Formula	Symmetry	Case	Theory	Remark	Result	expt.
(013) monoclinic HgIn2Te2 surface	P21/m	-	r2SCAN+rVV10	perhaps lowered by a distortion	specific surface energy 0.4 J/m^2	-
orthorhombic CsKCu2TeS	Pmmn	Ni substitutional on Cu (NiCu)	the study of a defect (r2SCAN, against HSE06's band edges)	-	mid-gap defect formation energy in the most favourable chemical-potential limit 0.78 eV	-
cubic Sr2Mn2OF6	Fd-3m	-	r2SCAN+rVV10	-	vertical energy gap from the conduction band edge to the next band up 0.97 eV; smallest energy separation to the next band among states near the valence band maximum 0.00 eV; effective hole mass m_h* along the direction of smallest mass 4.30 m_0; m_h* along the heaviest direction 4.30 m_0; depth of the highest opposite-spin valence state below the valence band maximum 0.00 eV; splitting between the top two valence bands at the VBM 0.00 eV	-
MnFe2GaO6	P-1	-	r2SCAN+U	-	overpotential for the oxygen evolution reaction (OER) 0.88 V; Gibbs free energy change for converting adsorbed OH to adsorbed O 2.11 eV; OH adsorption free energy 1.09 eV	-
(10-10) hexagonal Nd3BeAlSe3S4 surface	P63mc	another cut	r2SCAN	-	specific surface energy 0.7 J/m^2	-
(010) orthorhombic NiCuBi6 surface	Pmn21	no spin	r2SCAN	-	WF 3.7 eV	-
(100) spinel Sn2GeN4 surface	-	-	r2SCAN+rVV10	-	specific surface energy 2.1 J/m^2	-
NaLiAc2O2Te2	P4/nmm	-	r2SCAN+rVV10	-	formation energy -2.5 eV/atom	-
(2-1-12) trigonal MgTi6C3O6 surface	P-31m	-	r2SCAN	-	specific surface energy 1.1 J/m^2	-
tetragonal Ba3Cu2ScInO5Te2	I4mm	-	HSE06	-	computed E_g (direct) 0.98 eV; computed band-gap energy (incl. SOC) 0.76 eV; density ρ 6.48 g/cc; E_compound − E_competing phases 6 meV/atom	-
tetragonal CsRh4GeSiAs	P4/nmm	-	r2SCAN	-	E_compound − E_competing phases 30 meV/atom; Fermi-level density of states 0.35 per eV per atom	-
tetragonal RuIrGa3	I4mm	-	r2SCAN	the magnetic order is undecided	largest atom-resolved magnetic moment 0.14 μ_B; magnetisation μ_0M 0.02 T; magnitude of the spin polarisation of the Fermi-level density of states 62 %; energy of the lowest non-ferromagnetic order relative to the ferromagnetic state 0.0 meV per magnetic atom	-
orthorhombic Mo3CoPt2	Pmma	-	PBEsol	-	formation energy -0.2 eV/atom	-
tetragonal Mo2N	-	-	r2SCAN	-	modulus of rigidity 92 GPa; Young's modulus E 252 GPa	Mo2N (fcc, Fm-3m): Young's modulus = 401 GPa (film, nanoindentation)
MnFeCo2	Fm-3m	-	r2SCAN	-	total magnetic moment per atom 2.3 μB per atom	-
rhombohedral MgGaSbTe	R3m	-	r2SCAN+rVV10	-	modulus of rigidity 21 GPa; Young's modulus E 55 GPa	-
triclinic NaMnW2O8	P-1	-	r2SCAN	-	cell volume per atom 12 Å³/atom	-
Ba3Hf2O7	I4/mmm	-	an estimate of Ce³⁺'s light (r2SCAN+U ΔSCF and a learned potential's force constants)	-	estimated Ce³⁺ Stokes shift 0.33 eV; estimated bandwidth of each component of the Ce³⁺ emission doublet at room temperature 233 meV	-
LiBaMgRuSi	P4/nmm	-	r2SCAN	-	density ρ 4.16 g/cc; E_compound − E_competing phases 63 meV/atom; E_coh 3.59 eV/atom; Fermi-level density of states 0.56 per eV per atom	-
tetragonal Nb5C4N	I4/m	-	r2SCAN	-	formation energy -0.8 eV/atom	-
(101) tetragonal Li2MgSiTe4 surface	I-4	-	r2SCAN+rVV10	may be polar	specific surface energy 0.5 J/m^2	-
NaCrMo2O8	C2/c	-	r2SCAN+U	-	cell volume per atom 15 Å³/atom	-
orthorhombic K2Na2TlHg2VS8	P222	-	r2SCAN+rVV10	-	formation energy -0.9 eV/atom	-
trigonal CsGa3Th3Te3	P-31m	-	r2SCAN	-	density ρ 6.95 g/cc; E_compound − E_competing phases -1 meV/atom; E_coh 4.52 eV/atom; Fermi-level density of states 0.21 per eV per atom	-